Calculated properties

We ran r2SCAN+rVV10 on Al2 Mg1 Se4 [No. 166] and found that its area-normalized exfoliation energy is 14.4 meV/Å², its energy of exfoliation is 27 meV/atom, its ionization potential of the 2D sheet is 5.19 eV, its 1L electron affinity is 3.27 eV and its vertical distance between the top and bottom atoms of a layer is 9.55 Å.

We ran r2SCAN+rVV10 on Br2 Cl1 Ir1 [No. 12] and found that its area-normalized exfoliation energy is 14.4 meV/Å², its energy of exfoliation is 61 meV/atom and its exfoliation energy from a more stable stacking is 14.8 meV/Å².

We ran r2SCAN+rVV10 on BaMnSi [Cmcm] and found that its area-normalized exfoliation energy is 22.8 meV/Å², its energy of exfoliation is 70 meV/atom, its exfoliation energy from a more stable stacking is 27.0 meV/Å², its monolayer density of states at the Fermi level is 0.26 per eV per atom and its energy overlap between the valence and conduction bands of a single layer is 0.12 eV.

We ran r2SCAN+rVV10 on Br6 K1 Sn2 [No. 12] and found that its area-normalized exfoliation energy is 18.0 meV/Å², its energy of exfoliation is 73 meV/atom, its monolayer density of states at the Fermi level is 0.12 per eV per atom, its work function of the layer is 5.60 eV and its vertical distance between the top and bottom atoms of a layer is 6.22 Å.

We ran r2SCAN+rVV10 on Br4 O1 Tl1 U1 [No. 12] and found that its area-normalized exfoliation energy is 13.6 meV/Å², its energy of exfoliation is 63 meV/atom and its ionization potential of the 2D sheet is 6.96 eV.

When Ba2 Pd1 Zn1 [No. 160] is calculated with r2SCAN+rVV10, the area-normalized exfoliation energy is 37.2 meV/Å², the energy of exfoliation is 165 meV/atom, the monolayer density of states at the Fermi level is 0.93 per eV per atom, the work function of the layer is 2.77 eV and the vertical distance between the top and bottom atoms of a layer is 4.20 Å.

We ran r2SCAN+rVV10 on C2 Fe1 N2 S2 [No. 12] and found that its area-normalized exfoliation energy is 14.6 meV/Å², its energy of exfoliation is 41 meV/atom, its ionization potential of the 2D sheet is 5.21 eV and its 1L electron affinity is 4.40 eV.

When ordered SnSe0.5S1.5 [No. 2] is calculated with r2SCAN+rVV10, the area-normalized exfoliation energy is 15.2 meV/Å², the energy of exfoliation is 60 meV/atom and the exfoliation energy from a more stable stacking is 16.2 meV/Å².

We ran r2SCAN+rVV10 on Ni2 Sb1 Te2 [No. 194] and found that its area-normalized exfoliation energy is 28.1 meV/Å², its energy of exfoliation is 74 meV/atom, its monolayer density of states at the Fermi level is 0.41 per eV per atom, its work function of the layer is 4.85 eV and its vertical distance between the top and bottom atoms of a layer is 5.14 Å.

We ran r2SCAN+rVV10 on C1 Se1 Ta2 Te1 [No. 156] and found that its area-normalized exfoliation energy is 28.2 meV/Å², its energy of exfoliation is 55 meV/atom, its monolayer density of states at the Fermi level is 0.19 per eV per atom, its energy overlap between the valence and conduction bands of a single layer is 0.36 eV and its vacuum level difference between the two sides of the monolayer is 0.91 eV.

We ran r2SCAN+rVV10 on Cl6 Hf1 Sn1 [No. 163] and found that its area-normalized exfoliation energy is 9.8 meV/Å², its energy of exfoliation is 50 meV/atom, its ionization potential of the 2D sheet is 7.15 eV and its 1L electron affinity is 3.54 eV.

When Ta2PdSe6 [C2/m] is calculated with r2SCAN+rVV10, the area-normalized exfoliation energy is 22.0 meV/Å², the energy of exfoliation is 79 meV/atom, the monolayer density of states at the Fermi level is 0.13 per eV per atom, the energy overlap between the valence and conduction bands of a single layer is 0.33 eV and the work function of the layer is 5.23 eV.

When SrBi2Se4 [R-3m] is calculated with r2SCAN+rVV10, the area-normalized exfoliation energy is 17.9 meV/Å², the energy of exfoliation is 40 meV/atom and the ionization potential of the 2D sheet is 6.41 eV.

When Cl1 I3 Th1 [No. 12] is calculated with r2SCAN+rVV10, the area-normalized exfoliation energy is 9.4 meV/Å², the energy of exfoliation is 52 meV/atom and the ionization potential of the 2D sheet is 6.69 eV.

We ran r2SCAN+rVV10 on Br6 Cd2 Mg1 [No. 12] and found that its area-normalized exfoliation energy is 12.0 meV/Å², its energy of exfoliation is 54 meV/atom, its ionization potential of the 2D sheet is 7.54 eV and its 1L electron affinity is 3.43 eV.

We ran r2SCAN+rVV10 on Hf1 S4 Sn1 [No. 12] and found that its area-normalized exfoliation energy is 16.5 meV/Å², its energy of exfoliation is 64 meV/atom and its ionization potential of the 2D sheet is 6.92 eV.